Computed values

Compound  Case  Method  Remark  Intensity-weighted average harmonic wavenumber [cm-1]
(101)-oriented alpha-cristobalite SiO<sub>2</sub> with 4.9 Q3 Si-OH surface sites per nm²  band of the bend of OH bonded to Ta (mixed with the motion of the slab's own bonds; the 2nd highest in wavenumber of 3 such; 3 modes per cell) at the reacting site before the step Ta-O-H* + HfCl4 → Ta-O-HfCl3* + HCl (earlier: TaCl5 binds at O-H and loses Cl as HCl, then H2O replaces the grafted group's Cl with OH, releasing HCl (four times)), simulation cell of 1.6 nm²  rev-vdW-DF2  such values missed their lab check in r2SCAN+rVV10; less sure, as it couples to atoms that were held  714